{"compound": "amorphous InGaZnO4", "system": "Ga atom (bonded to 4 O; 3.19 Å from the defect) at interstitial H (charge -1; as H on metal; nearest metals Zn at 1.7 Å, Ga at 1.7 Å, Zn at 2.7 Å, Ga at 3.2 Å and Ga at 3.2 Å)", "method": "DFT (r2SCAN)", "remark": "not checked against measurements; a learned potential made the glass; usually not the lowest form at this charge; without the cell's charged background, about 0.2 eV higher per unit of positive charge; with the core hole its sign may differ", "initial-state Ga 1s binding-energy shift (relative to its element's mean in the defect-free film) [eV]": -0.21, "initial-state Ga 1s binding-energy shift (relative to the same atom without the defect) [eV]": -0.12}